DFT results

compound & space group & theory & result \\
\hline
Li$_2$Sr$_2$BN$_3$ & R$\bar{3}$m & the RPA on formation and cohesion (on PBEsol's orbitals) & formation energy by the RPA -0.83 eV per atom; cohesive energy by the RPA 4.07 eV per atom \\
Sr$_3$SiO$_5$ & P4/ncc & G₀W₀@r²SCAN & calculated excess of the least direct gap over the band gap by G0W0, before the exciton 0.02 eV \\